Task: estimate the MS1 result for Cd3Hg3Se2TeS3 (Cm) (remark: doubtful: it includes the strain energy of another functional's geometry).
Answer: ΔH_f -0.4 eV per atom

Q: What does PBEsol give for PbFCl-type LaSeF?
A: The harmonic mean of the directional hole effective masses is 0.455 m_0, the Voigt–Reuss–Hill shear modulus is 42.49 GPa, the VRH Young's modulus is 110.3 GPa, the C11 is 145.9 GPa and the C12 is 65.36 GPa.

Task: estimate the HSE06 result for Hf2SiB6 (P6/mmm).
Answer: ΔH_f -0.4 eV per atom

Task: estimate the HSE12s result for Au2AgAl (P4/mmm).
Answer: cell volume per atom 17 Å³/atom

Q: What does PET-OMAD-S (machine-learned potential) give for LuIn4GaN6 (C2/m)?
A: The ΔH_f is -0.2 eV per atom.

Task: estimate the r2SCAN result for Ag3B (P6322).
Answer: computed band gap E_g 0.0 eV

Task: estimate the optB86b-vdW result for CdZn3O4 (P-4m2) (+0.5% uniaxial strain along [001]).
Answer: cell volume per atom 13 Å³/atom

Q: What does r²SCAN+SOC give for Cu2Sn2AsBiSb2 (C2) (remark: doubtful: it includes the strain energy of another functional's geometry)?
A: The ΔH_f is 0.1 eV per atom.

Task: estimate the LAK result for Na2FeBr4 (Cmmm).
Answer: electronic density of states near the Fermi level (within about 0.4 eV) 0.364 states/eV per atom, spin polarisation near the Fermi level -100 % and maximum site-projected spin moment 3.623 Bohr magnetons

Task: estimate the PET-OMAD-S (machine-learned potential) result for SnPbGe3Si3 (Pm).
Answer: ΔH_f 0.1 eV per atom

Q: What does Stillinger-Weber (force field) give for Zn3S2Te (Imm2)?
A: The cell volume per atom is 23 Å³/atom.

Q: What does HSE06 give for ordered Sn0.5Ge0.5 (P-3m1) ((0001) biaxial strain, ε = +0.8%)?
A: The electronic density of states near the Fermi level (within about 0.2 eV) is 0.127 states/eV per atom.